DFT results

When neutral Vac_S (site 2 of 6) in Pb5Sn3S8 (Pmm2, no. 25) (vs. pure elements, 32 atoms/cell) is calculated with PET-OMAD-S (machine-learned potential), the defect formation energy is 1.99 eV.

We ran DFT (r2SCAN) on RbNbAsO5Cl (100) (P4/nmm, no. 129) (thickness t = 10.0 Å) and found that its ionization energy is 7.62 eV.